{"compound": "UAu2Al", "space_group": "Pnma", "system": "La on the U site, 1 in 8", "method": "GGA-PBEsol", "remark": "not the ground state", "mean density of states in a window of roughly ±0.4 eV centred on EF [states/eV per atom]": 1.673, "spin polarization ratio near the Fermi energy [%]": 69.49, "net spin magnetization integrated over the cell [μB]": 16.12, "maximum spin magnetic moment on a single atom [μB]": 2.064}
{"compound": "PdNb2S2Se4", "space_group": "C2/m", "system": "neutral O in an interstitial position, 27-atom cell", "method": "r2SCAN+rVV10", "greatest distance moved by any host atom [Å]": 0.600}
{"compound": "Cr2AsPS8", "space_group": "Cm", "method": "r²SCAN", "magnetic moment per atom [μB per atom]": 0.50}
{"compound": "Ca3CoIn3Sn2", "space_group": "P-62m", "system": "neutral Ca-site vacancy, 27-atom cell", "method": "HSE06", "mean density of states in a window of roughly ±0.4 eV centred on EF [states/eV per atom]": 0.359}
{"compound": "Nb3Ni5Sb5", "space_group": "C2", "method": "r²SCAN", "electron band mass [mₑ]": 0.81}
{"compound": "SrZnRhSn2(100) slab", "space_group": "P4/nmm", "system": "4.6 Å film", "method": "GGA-PBEsol", "remark": "doubtful", "mean density of states in a window of roughly ±0.2 eV centred on EF [states/eV per atom]": 0.529}
{"compound": "FeCo4Ni", "space_group": "P3m1", "method": "PET-OMat-S (machine-learned potential)", "remark": "without LO-TO splitting", "highest phonon wavenumber at q = 0 (without LO–TO splitting) [cm⁻¹]": 274}
{"compound": "2H-SnS2", "space_group": "P-3m1", "system": "Pd on the Sn site, 1 in 9", "method": "PBEsol+DMFT", "max. long-lived d moment (PM state) [μB]": 0.000, "largest instantaneous d-electron local moment [μB]": 0.938}